Computed values

Within r2SCAN on r2SCAN+rVV10 geometries, a substrate-free HfO<sub>2</sub> film with a thickness of 2 cation layers, cut parallel to the (001) plane of the polar Pca21 crystal (c as polar axis, both surfaces F-substituted, each with 2 × (2 F for one O) per 26 Å², P+ and P− faces as cut) (remark: not checked against measurements; the film left that phase as it relaxed, and what it became depends on the search) is found to have an excess energy per surface area (mean of both faces, relative to the crystal and free HF and H2O at 0 K) of -1.597 J/m², an energy relative to the bulk monoclinic (P21/c) phase and free HF and H2O at 0 K of -1244.5 meV per cation and a vacuum level at the polarization's positive face minus that at its negative face of 0.00 eV. a free-standing (001) film of 2 cation layers cut from polar orthorhombic (Pca21) ZrO2 (polar axis c, with 2 H2O taken up on each face per 27 Å² cell, faces named by its polarization as cut) was studied in LDA on r2SCAN+rVV10 geometries (remark: not checked against measurements; the film left that phase as it relaxed, and what it became depends on the search), where its excess energy per surface area (mean of both faces, relative to the crystal and free H2O at 0 K) equals -0.572 J/m² and its energy relative to the bulk monoclinic (P21/c) phase and free H2O at 0 K equals -436.1 meV per cation.